In7PdSb8 (P-4m2), far pair by r²SCAN+rVV10 (remark: doubtful) -> E(pair) − E(isolated defects) 0.033 eV
Au5 Li2 Ni13 (No. 82), dopants far apart by HSE06 (remark: doubtful: it includes the strain energy of another functional's geometry) -> E(pair) − E(isolated defects) 2.797 eV
ScTi7Ni4 (Cm), far pair by SG4 (remark: doubtful: it includes the strain energy of another functional's geometry) -> E(pair) − E(isolated defects) -0.430 eV
Ag2 Fe1 Ir3 Rh10 (No. 25), dopants far apart by PET-OMat-S (machine-learned potential) -> E(pair) − E(isolated defects) 0.282 eV